First-principles data

## cubic Ir₂Zr (Fd3̄m)
GGA-PBE results
shear modulus: 125 GPa
Young's modulus: 321 GPa